Computed values

r2SCAN meta-GGA run on BFMg₂O₃ [No. 167] finished: formation energy = -3.0 eV per atom
DFT-LDA run on AlIn₇P₈ [No. 38] (remark: doubtful: it includes the strain energy of another functional's geometry) finished: formation energy = -0.3 eV per atom
PET-OMat-S (machine-learned potential) run on Cr3FeAl4 [P4/mmm] (remark: not the ground state) finished: formation energy = -0.1 eV per atom
RPA@r2SCAN run on HfZrS2 [Pmma] finished: formation energy = -1.7 eV per atom
DFT (PBEsol) run on Cl₄Cs₂O₂U [No. 12] finished: formation energy = -2.3 eV per atom
SCAN+rVV10 run on B₃Fe₂ [No. 63] (remark: doubtful: it includes the strain energy of another functional's geometry) finished: formation energy = -0.1 eV per atom
vdW-DF2 run on stannite CdCu₂GeSe₄ finished: formation energy = -0.4 eV per atom
DFT-LDA run on Ag3C [P6322] finished: formation energy = 1.0 eV per atom